Calculated properties

## Sr8PdGe2 (C2/m)
r²SCAN results
average volume of strontium atoms by Bader partitioning: 28.4 Å^3
average volume of palladium atoms by Bader partitioning: 66.1 Å^3
average volume of germanium atoms by Bader partitioning: 55.8 Å^3

## Pt2Bi (No. 12)
r²SCAN results
volume-specific absorption cross-section σ_abs/V of a small sphere in H₂O (400–700 nm): 17 μm²/μm³
volume-specific absorption cross-section σ_abs/V of a small sphere in H₂O (700–1350 nm): 4.4 μm²/μm³